{"compound": "α-cristobalite SiO2(101) with 4.9 single silanols per nm²", "system": "band of the rock of CH3 bonded to N (the highest in wavenumber of 3 such; 3 modes per cell) at the reacting site before the step O-Mo(NMe2)3* → O-MoH(NMe2)2* + MeN=CH2 (earlier: Mo(NMe2)4 binds at O-H and loses NMe2 as HNMe2), 1.6 nm² cell", "method": "rev-vdW-DF2", "remark": "not checked against measurements", "infrared band strength per cell for out-of-plane polarisation [km/mol]": 3.3}